DFT results

Compound, Functional, Nearest surface W distance from adsorbate C [Å], Nearest surface W distance from adsorbate H [Å], Longest C–C bond in the adsorbed species [Å], C–H bond length in the adsorbate [Å]
CHCHCHCHCHCH adsorbed on W(110), rev-vdW-DF2, 2.14, 2.11, 1.50, 1.15